DFT results

tetragonal B<sub>4</sub>SbAs<sub>2</sub>P in P-42m, #111 by PBE → calculated band gap 0.90 eV
rhombohedral ordered Ga<sub>0.5</sub>Al<sub>0.5</sub>N in R3m, #160, +3% equibiaxial strain in (0001), other strain components zero by LDA → calculated band gap 2.44 eV
monoclinic InAlO<sub>3</sub> in C2/m, #12 by HSE06@PBE → calculated band gap 3.81 eV
θ-tantalum(III) nitride in P-6m2, #187, biaxially strained by -1% in the (0001) plane by PBE → calculated band gap 0.00 eV [experimental value: unstrained TaN (ε, hexagonal, P-62m): band gap = 0 eV (a metal, no gap)]
orthorhombic ditantalum pentoxide in Cmmm, #65, Cmmm symmetry prior to relaxation by RPBE → calculated band gap 2.16 eV [experimental value: Ta2O5 (phase not stated): band gap = 4.0 eV (n-type)]
alpha-aluminium, +1% uniaxial deformation along [111] by revPBE → calculated band gap 0.00 eV [experimental value: unstrained Al (Fm-3m): band gap = 0 eV (a metal, no gap)]
tetragonal BaCo<sub>2</sub>ZrO<sub>6</sub> in P4/mmm, #123 by PBEsol → calculated band gap 0.00 eV
Cd4Hg2S3Se3 in P3m1 by PBEsol0 → calculated band gap 1.46 eV